Computed values

Compound, System, Functional, Shortest bond from adsorbate H to surface Hf [angstrom], Shortest bond from adsorbate Si to surface O [angstrom], "Largest Si-H bond length change, adsorbed minus free molecule [angstrom]"
SiH4 adsorbed on hydroxylated monoclinic HfO2(-111) with 2.3 × 10¹⁴ terminal and 2.3 × 10¹⁴ bridging OH per cm², "coverage 0.76 per nm², intact", r2SCAN+rVV10, 2.06, 1.71, 0.247